At the LDA (VWN) level, BaPdO3 (P6_3/mmc) (remark: doubtful: it includes the strain energy of another functional's geometry) shows an E − E(P63mc) of 15.06 meV atom⁻¹.
According to DFT (LDA), TiTaAlC (P-6m2) (remark: doubtful: it includes the strain energy of another functional's geometry) has an E − E(P63mc) of 0.83 meV atom⁻¹.
At the DFT (PBEsol) level, CdZnS2 (P-4m2) shows an E − E(P63mc) of -15.06 meV atom⁻¹.
According to r²SCAN+D3(BJ)-ATM, BaO (F-43m) has an E − E(P63mc) of 1.72 meV atom⁻¹.
At the PBEsol+D3(BJ) level, CaAuAs (I4_1md) (remark: doubtful: it includes the strain energy of another functional's geometry) shows an E − E(P63mc) of 94.26 meV atom⁻¹.